First-principles data

Within PBEsol, SiGeO4 (P21) is found to have a shortest distance between two atoms of 1.609 Å.

Within PBEsol, Ti2CN (C2/m) is found to have a shortest distance between two atoms of 2.114 Å.

Within PBE, Li2Au3Sn (C2/m) is found to have a shortest distance between two atoms of 2.758 Å.

Within PBEsol, Co5Pt (P2/m) is found to have a shortest distance between two atoms of 2.422 Å.

Within PBEsol, Ti3SeS2 (Cm) is found to have a shortest distance between two atoms of 2.423 Å.

SrCu2N2 (P2/m) was studied in PBEsol, where its shortest distance between two atoms equals 1.833 Å.

NbW (P2_1/m) was studied in PBE, where its shortest distance between two atoms equals 2.774 Å.

YSc4N5 (C2/m) was studied in PBE, where its shortest distance between two atoms equals 2.201 Å.

Within PBEsol, alpha-TiO (C2/m) is found to have a shortest distance between two atoms of 1.973 Å.

Within PBE, CaLa5 (C2/m) is found to have a shortest distance between two atoms of 3.653 Å.

PdAg2 (C2/m) was studied in PBEsol, where its shortest distance between two atoms equals 2.805 Å.

Within PBEsol, AgGaSeTe (Cc) is found to have a shortest distance between two atoms of 2.452 Å.